With PBE0@PBE, we obtain for ordered Cs₀.₅K₀.₅F (space group R-3m, #166) (at 2 GPa) a calculated band gap of 8.95 eV.